Within DFT-HSE06, V_O in TaN(001)/a-HfO₂/TaN(001) with 4.8 additional O/nm² (9.6 Å from the electrode's outer plane at interface 2, in the amorphous HfO2, at a site bonded to 4 Hf, 8.0×10¹³ per cm²) (remark: one site in one model; unstable Bader basins) is found to have a number of electrons transferred from the defect to the electrode (Bader) of 0.02.

Cl substituting for O in an orthorhombic Hf₀.₅Zr₀.₅O₂ stack between TiN(111) electrodes with 5.6 nm⁻² excess O (7.3 Å from the electrode's outer plane at interface 1, in the orthorhombic Hf0.5Zr0.5O2, at a site bonded to 2 Hf + 1 Zr, 6.3×10¹³ per cm²) was studied in DFT-r2SCAN (remark: one site in one model), where its number of electrons transferred from the defect to the electrode (Bader) equals -0.36, its Bader effective charge of the Cl atom (negative = electrons gained) equals -0.69 e and its length of the shortest bond formed by the Cl atom, with Hf equals 2.4 angstrom.